Calculated properties

| crystal | symmetry | case | method | remark | result |
|---|---|---|---|---|---|
| rhombohedral Ba₆SrZr(BO₃)₆ | R-3 | Ni_Zr defect | r²SCAN with HSE06 band edges | further charges may be stable | charge-state transition level (3-/4-) referenced to the VBM 5.49 eV; charge-state transition level (3-/4-) under the CBM 0.39 eV |
| tetragonal silver zinc indium sulfide (AgZn₂InS₄) | I-42m | V_S defect | DD-RSH-CAM | - | charge-state transition level (2+/0) referenced to the VBM 1.22 eV; charge-state transition level (2+/0) under the CBM 1.53 eV |
| monoclinic ZrO₂ | P2₁/c | (La_Zr + Ga_Zr) complex | HSE06 hybrid DFT | the host may rearrange around Ga_Zr–La_Zr(0) | charge-state transition level (0/2-) referenced to the VBM 1.60 eV; charge-state transition level (0/2-) under the CBM 3.60 eV |
| CaFe2O4-type BaLa₂O₄ | - | Zr_La defect, crystallographic site 4c, frac. coords. [0.07, 0.25, 0.89] | DD-RSH-CAM | - | charge-state transition level (+/0) referenced to the VBM 5.70 eV; charge-state transition level (+/0) under the CBM 0.01 eV |